DFT results

crystal & symmetry & theory & remark & energy of formation [eV/atom] & measured \\
\hline
Ru$_2$YLaCSi$_2$ & Cm, monoclinic & PET-OMat-S (machine-learned potential) & - & -0.74 & - \\
SnInPd$_3$Ni & P3m1, trigonal & RPA@r2SCAN & - & -0.43 & - \\
Ni$_3$Co$_3$Ru$_2$Ta$_2$Ti$_2$ & Cm, monoclinic & r2SCAN+rVV10 & doubtful: it includes the strain energy of another functional's geometry & -0.19 & - \\
Y2TaAs3O & Immm & SevenNet-0 (machine-learned potential) & - & -1.33 & - \\
stannite Cu2CdSiTe4 & I-42m & PBEsol+D3(BJ) & - & 0.05 & - \\
Sn$_3$Ti$_3$Ta$_2$Zr & Amm2, orthorhombic & optB88-vdW & - & -0.03 & - \\
PtCo$_3$LaC & P6/mmm, hexagonal & PBE & - & -0.29 & - \\
Sc6Sn2S & P-3m1 & BEEF-vdW & - & -0.72 & - \\
Zr$_3$S & P6$_3$22, hexagonal & PBEsol & - & -0.84 & - \\
β-aluminum titanate & - & LDA & - & -3.44 & formation enthalpy = -2607.1 kJ/mol (rhomb, 298 K) \\
WRh3 & P63/mmc & RPA@r2SCAN & - & -0.29 & - \\
Y2ScGaN4 & Fmmm & r²SCAN & - & -1.50 & - \\
GaAuHf & P$\bar{6}$2m, hexagonal & PBEsol & - & -0.48 & - \\
TaVB4 & Pmma & r²SCAN & - & -0.70 & - \\
RuMo$_2$ & P$\bar{3}$m1, trigonal & PBEsol & - & 0.19 & - \\
NpF3 & P63/m & SevenNet-0+D3(BJ) (machine-learned potential) & - & -3.23 & - \\
CoRh$_5$ & P$\bar{3}$m1, trigonal & HSE06 & doubtful: it includes the strain energy of another functional's geometry & -0.03 & - \\
Sn$_3$NiAg$_2$La$_3$ & P$\bar{6}$2m, hexagonal & HSE06 & - & -0.62 & - \\
PdRuHf$_2$As$_2$ & I$\bar{4}$2d, tetragonal & AM05 & doubtful: it includes the strain energy of another functional's geometry & -0.71 & - \\
BaSr2Sc4O9 & R-3m & AM05 & doubtful: it includes the strain energy of another functional's geometry & -3.21 & - \\
C$_7$H$_5$BrTe$_2$ & P2$_1$, monoclinic & HSE06+D3(BJ) & doubtful: it includes the strain energy of another functional's geometry & 0.27 & - \\
NbRbCl$_6$ & C2/m, monoclinic & HSE06 & - & -1.58 & - \\
SnPt$_7$ & Fm$\bar{3}$m, cubic & PBEsol & - & -0.19 & - \\
Mo$_2$Ti & P6$_3$/mmc, hexagonal & PET-OMat-S (machine-learned potential) & - & 0.03 & - \\